DFT results

anatase TiO2 with 2 Gd for Ti and 1 O vacancy in 8 formula units, lowest arrangement found, stress-free, space group P1, the ideal anatase cell's axes a ≤ b by r2SCAN+rVV10 (remark: this method missed its lab check; the anatase cell is probably only metastable; the anatase cell is partly reconstructed) → soft phonon frequency for polarization along b 207 cm-1, soft-mode fraction of the ionic dielectric constant along a 0.15, fraction of the c-axis ionic permittivity due to the soft mode 0.14
rutile-type TiO$_{2}$ with 2 substitutional Er on the Ti sublattice and 1 vacancy on the O sublattice per 16-formula-unit cell, lowest arrangement found, stress-free, space group P1, the ideal rutile cell's axes a ≤ b by LDA (remark: the same calculation in r2SCAN+rVV10 missed its lab check; the rutile cell can't hold a distortion that may lower it; the cell is polar, so this may be a frozen ferroelectric's response; undoped rutile TiO2 comes out much too soft) → soft phonon frequency for polarization along b 243 cm-1